Calculations on one H2O molecule in TiSi2O6 glass with transition-state theory on r2SCAN+rVV10 (remark: not checked against measurements; a learned potential made the glass; uncertain by an order of magnitude or more; a real film may be far more permeable; in some cells one of the path's saddles is unconfirmed, so the barrier may be too low, or a lower path may be missing) yield a 5-cell median of log₁₀ permeability at 200 °C in the dilute limit, with permeability in mol·m/(m²·s·Pa) of -17.2, a 5-cell median of log₁₀ permeability at 400 °C in the dilute limit, with permeability in mol·m/(m²·s·Pa) of -16.8 and a 5-cell median of log₁₀ permeability at 900 °C in the dilute limit, with permeability in mol·m/(m²·s·Pa) of -16.2.